(010)-oriented Mg₃PtPd surface (Cmcm), 15.9 Å slab / rev-vdW-DF2 / density of states within about 0.2 eV of the Fermi level 0.345 states/eV per atom
CaV2O6 (C2/m), Ge substituting for O (site 3 of 3), 1 in 18 / MVS (remark: doubtful: differences from other cells or methods may come from unequal k-meshes, smearings or other settings) / largest spin moment on one atom 0.993 μB
Sc₃C₂ (R3̄c) / DFT-PBEsol / density of states within about 0.4 eV of the Fermi level 0.661 states/eV per atom
(100)-oriented Ni₅Ga₂Si surface (I4/mmm), 9.1 Å slab / HISS / density of states within about 0.2 eV of the Fermi level 0.392 states/eV per atom
TaMoSe₃Te (Cm) / r2SCAN+D3(BJ) / formation energy -0.72 eV per atom
Sr3Ca3As4P2 (P-62m), Ge substituting for P, 1 in 6 / DFT (r2SCAN) / lattice constant a 7.993 Å / lattice constant c 6.096 Å / mean distance from the doped site to its nearest neighbour 2.456 Å / change in volume per atom 0.818 %
InAl₃P₂SbAs (Cm) / DFT (LDA) / formation energy -0.36 eV per atom
famatinite Cu3SbS4 (I-42m), P substituting for Sb, 1 in 4 / DFT-PBEsol / density of states within about 0.4 eV of the Fermi level 0.265 states/eV per atom
AgGaSe₂O₈ (C2/m), point defect V_Ga⁰, vs. pure elements, 48 atoms/cell / r2SCAN+D3(BJ)-ATM / formation energy 8.07 eV
Mn3Fe6CoPt2 (Pmm2), neutral Mn vacancy (site 1 of 3), 48-atom cell, from the pure elements / DFT-PBEsol (remark: doubtful) / formation energy 2.39 eV
PtAuGa2 (P-3m1), Si substituting for Ga, 16.7% Si / MS-PBEl / density of states within about 0.4 eV of the Fermi level 0.393 states/eV per atom
(110)-oriented Co₅GaAl₄ surface (P4/mmm), 8.0 Å slab / DFT (r2SCAN) / surface energy 2.29 J/m²
HgZn₃Se₄ (Cm) / hybrid DFT (HSE06) / calculated widest gap near the Fermi level 1.435 eV / calculated gap between filled and empty levels 1.435 eV
(112̄0)-oriented Sc₂Pd₃Sn₂ surface (R3m), 4.5 Å slab / hybrid DFT (HSE06) / calculated band gap 0.00 eV
Zn₂SSe (Pmc2₁), point defect V_Se⁰ (site 1 of 2), cell size N_atoms = 32 / DFT (r2SCAN) / mean outward shift of the defect site's first shell of neighbours -0.284 Å / largest shift of a host atom 0.682 Å
Cr3Ni (Pm-3n), Zn substituting for Ni, 1 in 8 / PET-OMat-S (machine-learned potential) / substitution energy 0.46 eV
Co₄Pd₃Pt₂Ni₄ (Cm) / DFT-PBEsol / mean distance from Pt to its 12 nearest neighbours 2.640 Å / mean distance from Pd to its 12 nearest neighbours 2.613 Å
InAl6P7 (I-4m2), neutral In interstitial, 28-atom cell, from the pure elements / DFT (LDA) (remark: doubtful: it includes the strain energy of another functional's geometry) / formation energy 3.36 eV
Fr3As (P63/mmc), neutral As interstitial, 24-atom cell / mTASK / density of states within about 0.4 eV of the Fermi level 1.194 states/eV per atom
NiO₂ (P6₃mc), 2D sheet, 1 ML / r2SCAN+D3(BJ) / ionization energy 8.76 eV
Pd20Ag3Au (I4/mmm) / PET-OMat-S (machine-learned potential) / bulk modulus 149 GPa
(010)-oriented BaCu₂Al surface (Pmmn), 6.9 Å slab / DFT (r2SCAN) / work function 3.45 eV
Cd₄S₃Te (Cm) / Stillinger-Weber (force field) / elastic Debye temperature 280.4 K
(112̄0)-oriented BaRhTeO₆ surface (P312), 7.8 Å slab / MACE-MPA-0 (machine-learned potential) / surface energy 0.96 J/m²
CsTl₂NbTeSe₃ (Cm) / hybrid DFT (HSE06) / mean distance from Te to its nearest neighbour 2.638 Å / mean distance from Se to its nearest neighbour 2.386 Å
(100)-oriented In₃GaAl₂N₆ surface (C2), 14.9 Å slab / MS0 / ionization energy 5.30 eV
Fe₄PtNi₃ (R3m) / DFT-PBEsol / magnetic moment 1.57 μB per atom
(100)-oriented NpOS surface (P4/nmm), 7.5 Å slab / DFT-PBEsol / surface energy 0.92 J/m²
(311)-oriented cubic CaF₂ surface, 11.4 Å slab / DFT-PBEsol / surface energy 1.00 J/m²; vs experiment: CaF2 (Fm-3m): surface energy = 0.45 J/m² (298 K)
Sr2ZnTeO6 (C2/m), N substituting for O (5-fold site), 1 in 24 / r2SCAN+D3(BJ)-ATM / net spin moment of the cell 1 μB / largest spin moment on one atom 0.681 μB
TiNbSi (P31m), point defect Mg_Ti, 1 out of 9 / hybrid DFT (HSE06) / density of states within about 0.4 eV of the Fermi level 0.381 states/eV per atom
AgNi₂IO₆ (R3) / B1WC / calculated widest gap near the Fermi level 1.096 eV / calculated gap between filled and empty levels 1.096 eV / largest spin moment on one atom 1.578 μB